Al4As3P (P-43m) | LDA (remark: doubtful) | one-third of the trace of the high-frequency dielectric tensor: 9.226 | mean long-wavelength refractive index: 3.037
SnSi₂Ge₃N₈ (Pm) | r²SCAN | one-third of the trace of the high-frequency dielectric tensor: 4.811
scheelite-type BaMoO₄ (I4₁/a) | GGA-PBE | one-third of the trace of the high-frequency dielectric tensor: 3.454 | mean long-wavelength refractive index: 1.858 | n_e − n_o: -0.011
Al₂InGa₃N₆ (C2/m) | GGA-PBE (remark: doubtful) | one-third of the trace of the high-frequency dielectric tensor: 7.551 | mean long-wavelength refractive index: 2.748